First-principles data

crystal; case; functional; remark; transition level above valence band of Si0.5Ge0.5 (+1/0) [eV]
interstitial H near the Si₀.₅Ge₀.₅/Si(001) heterointerface, Si₀.₅Ge₀.₅ coherent with the Si substrate; 0.0 Å into the Si from interface 1, bonded to 1 Ge + 1 Si at charge +1, bonded to 1 Si at charge -1; TASK; "one site in one model; a metastable level in HSE06; the same calculation in HSE06 missed its lab check"; 0.31